First-principles data

Compound; Case; Method; Remark; Result
copper segregated at the Rh(111)∥N-terminated wz-AlN(000-1) coincidence interface; one solute atom per 0.75 nm², with AlN strained -0.1% and -0.1% to fit a 4:3 surface-cell match at 30° rotation; r2SCAN; "this method missed its lab check; an idealized interface, with no sites tried inside the AlN; includes a transfer of charge that parted faces wouldn't have"; "change in Griffith work of interfacial separation per solute atom (Rice-Wang, negative if embrittling), solute on the AlN fracture surface 0.09 eV; change in Griffith work of interfacial separation due to the solute, per unit area, solute on the AlN free surface after cleavage 0.02 J m⁻²"
interfacial Ti in the Rh(111)/two-layer graphene coincidence supercell; solute density one per 0.81 nm², 13:16 coincidence cell, 13.9° rotation, graphene strained by -1.6% and -1.6%; rev-vdW-DF2; "the same calculation in r2SCAN missed its lab check; an idealized interface, with no sites tried inside the graphene"; Rice-Wang work-of-separation change ΔW_sep per segregated atom ending up on the exposed graphene (positive if strengthening) 6.57 eV
Mn on the Sc site at the coincidence interface between Al3Sc(111) and Ta-terminated TaN(0001) in the WC structure; one solute atom per 0.87 nm², with TaN strained -1.6% and -1.6% to fit a 1:4 surface-cell match at 0° rotation; PBEsol; "the same calculation in r2SCAN missed its lab check; an idealized interface, with no sites tried inside the TaN; the conductor would break within itself first"; change in Griffith work of interfacial separation per solute atom (Rice-Wang, negative if embrittling), solute on the TaN fracture surface 2.05 eV
Ag solute at the Σ5(210)[001] STGB in bcc W; area per solute atom of 0.90 nm²; PBEsol; only its sign in r2SCAN was checked against measurements; Rice-Wang strengthening energy per solute atom (positive = strengthening, negative = embrittling), solute left at its as-cleaved site -0.48 eV
Ga at the Σ5 (001) twist grain boundary in fcc Cu; one solute atom per 0.64 nm²; PBEsol; only its sign in r2SCAN was checked against measurements; ΔW_sep per solute atom (Rice-Wang), solute at the most stable site of either fracture surface, negative for embrittlement -0.27 eV
Al substituting for W at the coincidence interface of tetragonal WSi2(110) with N-terminated TiN(111); one solute atom per 0.71 nm², matched at 4:9 surface cells, rotated by 0.2°, TiN strained by 1.2% and 0.4%; RPBE; "the same calculation in r2SCAN missed its lab check; an idealized interface, with no sites tried inside the TiN; the fracture surfaces are metastable"; change in Griffith work of interfacial separation per solute atom (Rice-Wang, negative if embrittling), solute on the WSi2 fracture surface -0.33 eV
interstitial nitrogen at the Σ = 9 (221)[1-10] symmetrical tilt grain boundary in NiAl with the CsCl structure; area per solute atom of 0.74 nm²; RPBE; "not checked against measurements; on the faces it's nearly two separate defects; the cut leaves faces that lie above the crystal's plain ones"; ΔW_sep per solute atom (Rice-Wang), solute at the most stable site of either fracture surface, negative for embrittlement -0.94 eV
Mn segregated to the coincidence interface between Ir(111) and Ti(0001); one impurity atom per 1.02 nm², near-coincidence match of 16:13 surface cells, in-plane rotation 13.9°, misfit accommodated by straining the titanium 2.7% and 2.7%; r2SCAN; "this method missed its lab check; an idealized interface, with no sites tried inside the Ti; the interface's composition is only metastable; a lower structure may exist; the conductor would break within itself first"; "Δ(2γ_int) per solute atom in the Rice-Wang model, solute on the Ti fracture surface (negative = embrittling) 1.43 eV; work of separation with solute minus that without, per area (solute on the Ti side of the fracture) 0.22 J m⁻²"
Ag substituting for Cu at the coincidence interface of Al-terminated θ-CuAl2(001) with TiN(001); one solute atom per 0.72 nm², matched at 1:4 surface cells, rotated by 0°, TiN strained by 0.3% and 0.3%; RPBE; "the same calculation in r2SCAN missed its lab check; an idealized interface, with no sites tried inside the TiN"; change in Griffith work of interfacial separation per solute atom (Rice-Wang, negative if embrittling), solute on the CuAl2 fracture surface -0.18 eV
Mo on the Al site at the coincidence interface between RuAl(110) and Ta-terminated TaN(0001) in the WC structure; one solute atom per 1.51 nm², with TaN strained 1.6% and -0.5% to fit a 6:10 surface-cell match at 24.7° rotation; r2SCAN; "this method missed its lab check; an idealized interface, with no sites tried inside the TaN; its electronic state is unsure; the host has moments that may be an artifact; the conductor would break within itself first"; "change in Griffith work of interfacial separation per solute atom (Rice-Wang, negative if embrittling), solute on the RuAl fracture surface -0.22 eV; change in Griffith work of interfacial separation due to the solute, per unit area, solute on the RuAl free surface after cleavage -0.02 J m⁻²"
Hf at the coincidence interface of Ru(0001) with β-Si3N4(0001); one solute atom per 1.58 nm², matched at 25:3 surface cells, rotated by 30°, Si3N4 strained by 2.6% and 2.6%; PBEsol; "the same calculation in r2SCAN missed its lab check; an idealized interface, with no sites tried inside the Si3N4; the fracture surfaces are metastable"; Δ(2γ_int) per solute atom in the Rice-Wang model, solute on the Ru fracture surface (negative = embrittling) 0.54 eV
In at a Σ = 11 (113)[1-10] symmetric tilt GB in body-centred cubic Mo; area per solute atom of 0.99 nm²; r2SCAN; only its sign was checked against measurements; "Rice-Wang strengthening energy per solute atom (positive = strengthening, negative = embrittling), solute left at its as-cleaved site -0.87 eV; change in work of separation per area, solute retained at the site exposed by cleavage -0.14 J m⁻²"